Computed values

According to DFT-r2SCAN, Ca3Cu3Si (C2/m, #12) has an E_f of -0.2 eV per atom.
At the DFT-r2SCAN level, Y8In2Ga (C2/m, #12) shows an E_f of -0.3 eV per atom.